DFT results

At the transition-state theory on RPBE with r²SCAN+rVV10's prefactor level, one Ni atom adsorbed on the Ag(111) slab with an applied equibiaxial tensile strain of 3% (remark: not checked against measurements; only a scale, as the barrier is under 3 kT) shows a single-path hopping rate in the most favorable direction at 25 °C of 4.2e+11 s⁻¹, a single-path hopping rate in the most favorable direction at 100 °C of 5.8e+11 s⁻¹, a single-path hopping rate in the most favorable direction at 250 °C of 8.4e+11 s⁻¹ and a single-path hopping rate in the most favorable direction at 400 °C of 1e+12 s⁻¹.
At the transition-state theory on r²SCAN+rVV10 level, isolated Pd_ad on pseudomorphic Pd_2ML/W(110) (remark: not checked against measurements; the added element's arrangement is assumed) shows a single-path hopping rate in the most favorable direction at 25 °C of 32000 s⁻¹, a single-path hopping rate in the most favorable direction at 100 °C of 1.3e+06 s⁻¹, a single-path hopping rate in the most favorable direction at 250 °C of 8.4e+07 s⁻¹ and a single-path hopping rate in the most favorable direction at 400 °C of 8.5e+08 s⁻¹.
According to transition-state theory on RPBE, an isolated P adatom on Pd(100) (remark: the same calculation in r2SCAN+rVV10 missed its lab check on barriers; the program warned about an electronic state; the slab's magnetism may be an artefact; the prefactor is assumed, and may be tenfold off) has a single-path hopping rate in the most favorable direction at 25 °C of 0.027 s⁻¹, a single-path hopping rate in the most favorable direction at 100 °C of 26 s⁻¹, a single-path hopping rate in the most favorable direction at 250 °C of 71000 s⁻¹ and a single-path hopping rate in the most favorable direction at 400 °C of 6.1e+06 s⁻¹.
At the transition-state theory on RPBE with r²SCAN+rVV10's prefactor level, a single Na atom adsorbed on TiN(111) with a complete O overlayer at the bulk-continuation N sites (remark: the same calculation in r2SCAN+rVV10 missed its lab check on barriers; an idealized termination; only a scale, as the barrier is under 3 kT) shows a single-path hopping rate in the most favorable direction at 250 °C of 2.4e+11 s⁻¹ and a single-path hopping rate in the most favorable direction at 400 °C of 4.4e+11 s⁻¹.
At the transition-state theory on PBEsol level, an isolated F adatom on Rh(111) (remark: the same calculation in r2SCAN+rVV10 missed its lab check on barriers) shows a single-path hopping rate in the most favorable direction at 25 °C of 1.8e+10 s⁻¹, a single-path hopping rate in the most favorable direction at 100 °C of 6e+10 s⁻¹ and a single-path hopping rate in the most favorable direction at 250 °C of 2.4e+11 s⁻¹.
At the transition-state theory on PBEsol with r²SCAN+rVV10's prefactor level, an isolated Rh adatom on Mo(211) (remark: the same calculation in r2SCAN+rVV10 missed its lab check on barriers) shows a single-path hopping rate in the most favorable direction at 25 °C of 55000 s⁻¹, a single-path hopping rate in the most favorable direction at 100 °C of 1.8e+06 s⁻¹, a single-path hopping rate in the most favorable direction at 250 °C of 9.8e+07 s⁻¹ and a single-path hopping rate in the most favorable direction at 400 °C of 8.9e+08 s⁻¹.
At the transition-state theory on RPBE with PBEsol's prefactor level, a single Fe adatom on Hf(0001) (remark: the same calculation in r2SCAN+rVV10 missed its lab check on barriers; the adatom is metastable, as it's lower once it enters or rearranges the surface; functionals disagree on its spin; the slab's magnetism may be an artefact; only a scale, as the barrier is under 3 kT) shows a single-path hopping rate in the most favorable direction at 400 °C of 5.8e+11 s⁻¹.
At the transition-state theory on RPBE with r²SCAN+rVV10's prefactor level, a single Co adatom on one layer of pseudomorphic Re on Ru(0001) (remark: not checked against measurements; the added element's arrangement is assumed) shows a single-path hopping rate in the most favorable direction at 25 °C of 5.8e+07 s⁻¹, a single-path hopping rate in the most favorable direction at 100 °C of 5.1e+08 s⁻¹, a single-path hopping rate in the most favorable direction at 250 °C of 6e+09 s⁻¹ and a single-path hopping rate in the most favorable direction at 400 °C of 2.3e+10 s⁻¹.